Simulation summary

Q: What does r²SCAN+D3(BJ) give for a sheet of rhombohedral Bi2Se3 (space group #166) (1 layer)?
A: The effective mass of electrons is 0.13 m0.

Task: estimate the PBEsol result for Cs4Pb4Br11Cl (space group #6).
Answer: effective mass of electrons 0.67 m0

Task: estimate the rSCAN result for InGaAl2O6 (space group #8).
Answer: effective mass of electrons 0.31 m0

Task: estimate the r²SCAN+D3(BJ) result for Hf2ZrSSe5 (space group #8) (remark: doubtful).
Answer: effective mass of electrons 0.54 m0

Task: estimate the TPSS result for ordered CdSe0.2Te0.8 (space group #8).
Answer: effective mass of electrons 0.08 m0

Q: What does PBE give for MgZn2Cd3O6 (space group #5)?
A: The effective mass of electrons is 0.08 m0.

Task: estimate the PBE result for In3GaAl2P6 (space group #1).
Answer: effective mass of electrons 0.11 m0

Q: What does GLLB-SC give for BaPbSn2F8 (space group #12)?
A: The effective mass of electrons is 1.33 m0.